Computed values

* CoTi4Te4 (Ibam): r2SCAN+rVV10 shortest Co–Co distance 2.46 Å, minimum cobalt–titanium bond distance d_min 2.54 Å, minimum titanium–tellurium bond distance d_min 2.74 Å
* LiYSiO4 (P21/c): DFT (r2SCAN) minimum silicon–oxygen bond distance d_min 1.63 Å, minimum lithium–oxygen bond distance d_min 1.92 Å, minimum yttrium–oxygen bond distance d_min 2.28 Å
* ScPd₄Pt (Cmmm): DFT (r2SCAN) shortest Pd–Pd distance 2.76 Å, minimum scandium–palladium bond distance d_min 2.77 Å, minimum palladium–platinum bond distance d_min 2.79 Å
* CsPdF₆ (R3̄m): DFT (r2SCAN) minimum palladium–fluorine bond distance d_min 1.88 Å, minimum cesium–fluorine bond distance d_min 3.06 Å
* C₂₁H₁₄FIO₂S (P1̄): r2SCAN+rVV10 minimum carbon–hydrogen bond distance d_min 1.08 Å, minimum carbon–fluorine bond distance d_min 1.35 Å, minimum carbon–oxygen bond distance d_min 1.36 Å, shortest C–C distance 1.38 Å, minimum oxygen–sulfur bond distance d_min 1.50 Å, minimum carbon–iodine bond distance d_min 2.10 Å
* CaAu2Ga2 (I4/mmm): DFT (r2SCAN) minimum gold–gallium bond distance d_min 2.60 Å, minimum calcium–gold bond distance d_min 3.28 Å
* NaMgSnCl6 (P-31c): r2SCAN+rVV10 minimum magnesium–chlorine bond distance d_min 2.50 Å, minimum tin–chlorine bond distance d_min 2.62 Å, minimum sodium–chlorine bond distance d_min 2.80 Å
* Cu₃Ge (Pm3̄m): DFT (r2SCAN) shortest Cu–Cu distance 2.60 Å, minimum copper–germanium bond distance d_min 2.60 Å
* C17H15BrO4 (Pc): r2SCAN+rVV10 minimum carbon–hydrogen bond distance d_min 1.08 Å, minimum carbon–oxygen bond distance d_min 1.21 Å, shortest C–C distance 1.38 Å, minimum carbon–bromine bond distance d_min 1.89 Å
* Cs₅SiAs₃ (Pnma): r2SCAN+rVV10 minimum silicon–arsenic bond distance d_min 2.29 Å, minimum cesium–arsenic bond distance d_min 3.55 Å, shortest Cs–Cs distance 3.71 Å
* WS₈Cl₆ (P1̄): r2SCAN+rVV10 shortest S–S distance 2.05 Å, minimum tungsten–chlorine bond distance d_min 2.28 Å
* Cs₄KReO₆ (C2/m): DFT (r2SCAN) minimum rhenium–oxygen bond distance d_min 1.90 Å, minimum potassium–oxygen bond distance d_min 2.68 Å, minimum cesium–oxygen bond distance d_min 2.83 Å
* Mn₂O(PO₄) (P1̄): r2SCAN+U minimum phosphorus–oxygen bond distance d_min 1.52 Å, minimum manganese–oxygen bond distance d_min 1.90 Å
* HfZr₆Zn₂ (P1̄): DFT (r2SCAN) minimum zirconium–zinc bond distance d_min 2.94 Å, minimum hafnium–zirconium bond distance d_min 2.98 Å
* ZnFe2(SO4)4·14H2O (P-1): r2SCAN+U+rVV10 minimum hydrogen–oxygen bond distance d_min 0.97 Å, minimum sulfur–oxygen bond distance d_min 1.46 Å, minimum iron–oxygen bond distance d_min 1.96 Å, minimum zinc–oxygen bond distance d_min 2.06 Å
* NbRuGe (Ima2): DFT (r2SCAN) minimum ruthenium–germanium bond distance d_min 2.50 Å, minimum niobium–germanium bond distance d_min 2.64 Å
* Ag₃CdCl₈ (C2/m): r2SCAN+rVV10 minimum silver–chlorine bond distance d_min 2.45 Å, minimum cadmium–chlorine bond distance d_min 2.58 Å
* IrPt2Cu (Cmmm): DFT (r2SCAN) minimum iridium–copper bond distance d_min 2.71 Å, shortest Pt–Pt distance 2.71 Å
* K₃PaF₈ (I4/mmm): DFT (r2SCAN) minimum protactinium–fluorine bond distance d_min 2.22 Å, minimum potassium–fluorine bond distance d_min 2.69 Å
* Li₂Co(CO₃)(SO₄) (P2₁/m): r2SCAN+U minimum carbon–oxygen bond distance d_min 1.26 Å, minimum sulfur–oxygen bond distance d_min 1.47 Å, minimum lithium–oxygen bond distance d_min 1.98 Å, minimum cobalt–oxygen bond distance d_min 2.06 Å
* Na5Cr3F14 (P21/c): r2SCAN+U minimum chromium–fluorine bond distance d_min 1.89 Å, minimum sodium–fluorine bond distance d_min 2.22 Å
* LaCoGeN (P4/nmm): DFT (r2SCAN) minimum germanium–nitrogen bond distance d_min 1.93 Å, minimum cobalt–germanium bond distance d_min 2.30 Å, minimum lanthanum–nitrogen bond distance d_min 2.43 Å
* Mg₂Ru₅SnSi₂ (P4/mbm): DFT (r2SCAN) minimum ruthenium–silicon bond distance d_min 2.34 Å, minimum ruthenium–tin bond distance d_min 2.67 Å, minimum magnesium–silicon bond distance d_min 2.80 Å
* CaIn5Al (P4/mmm): DFT (r2SCAN) minimum indium–aluminum bond distance d_min 2.89 Å, shortest In–In distance 3.14 Å, minimum calcium–indium bond distance d_min 3.29 Å